r2SCAN gives tetragonal Hf2Pd2GaSb (I-42d, No. 122) an energy of formation of -0.77 eV per atom.
r2SCAN+rVV10 predicts that C13H7ClF3NO2S (P-1) has a volume of 11.0 Å³ per atom.
r2SCAN gives tetragonal VRuRh6 (P4/mmm, No. 123) a magnetisation of 0.24 T and a spin polarisation at Fermi level of 21 %.
r2SCAN predicts that trigonal BaPtTaO6 (P312, No. 149) has a mean spins with what they induce (Pt) of 0.99 μB.